Calculated properties

SnZnTe2 [P-6m2]; r²SCAN+rVV10 (remark: doubtful); m_e* 0.45 m₀
tetragonal BaTiO3 [P4mm], -2.4% biaxial strain in the (110) plane; PBE; m_e* 0.62 m₀; vs measured: unstrained BaTiO3 (P4mm): electron mass 6.5 m_e
spinel magnesium thioaluminate; PBEsol; m_e* 0.39 m₀
Cs2PbO3 [Cmcm], +3% biaxial strain in the (001) plane; PBEsol; m_e* 0.43 m₀
SnGe₂O₆ [C222]; PBE; m_e* 0.37 m₀
SnPt₂S₆ [P-31m], (0001)-plane biaxial strain: +2%, cell clamped out of plane; rev-vdW-DF2; m_e* 0.84 m₀
MgAl₂ZrO₆ [P4/mmm]; SCAN (remark: doubtful); m_e* 0.71 m₀
MgGeN₂ (magnesium germanium nitride) [P3m1]; LDA; m_e* 0.15 m₀
Al₈Te₃Se₃S₂ [P3m1]; PBE+D3(BJ); m_e* 0.54 m₀
InAlO3 [R32]; WC; m_e* 0.26 m₀
hexagonal trisodium antimonide, +1.5% isotropic strain within the (0001) plane; PBEsol; m_e* 0.06 m₀
M'-LuTaO4 [P2/c], +2% uniaxial strain along [010]; PBEsol (remark: doubtful); m_e* 2.01 m₀
SnPbHf₂O₆ [Amm2]; PBEsol; m_e* 0.41 m₀
8H-zinc monosulfide, (0001)-plane biaxial strain: +1.6%, cell clamped out of plane; LDA; m_e* 0.16 m₀; vs measured: unstrained ZnS (phase not stated): electron mass 0.28 m_e (at Γ)
Sr2TiSnO6 [P4/mmm], at 4 GPa; PBE+U (remark: doubtful); m_e* 0.84 m₀
NaBiTi₂O₆ (BNT) [C2/m], (100)-plane biaxial strain: +2%, cell clamped out of plane; r2SCAN; m_e* 1.60 m₀